HSE06 ΔSCF run on amorphous SiO₂ with an orthorhombic HfO₂(100) overlayer, Hf atom (bonded to 7 O at 2.00 to 2.30 Å; 3.0 Å from the defect's centre; 1.1 Å into the orthorhombic HfO2 from the interface) at interstitial H (charge +1; 1.4 Å into the amorphous SiO2 from the interface) in a stack (remark: atoms' shifts narrowly missed their lab check; one small model of the interface; the frozen core made Hf's shifts 21% too large in test molecules) finished: Hf 4f core-level binding energy shift, referenced to the mean line inside orthorhombic HfO₂ without the defect = 0.74 eV
r2SCAN+rVV10 run on bare (101̄0)-oriented wurtzite ZnO surface, etch step F2(g) → 2 F (each on 2 Zn) (F2 breaking its F-F bond), computational cell spanning 1.34 nm² in the surface plane finished: energy of the highest occupied state of the initial slab, referenced to vacuum = -5.91 eV, E_LUMO (slab, before reaction, vs. vacuum) = -4.68 eV, change in the slab's outward dipole per simulation cell from the unreacted surface to the products before desorption = -0.67 e Å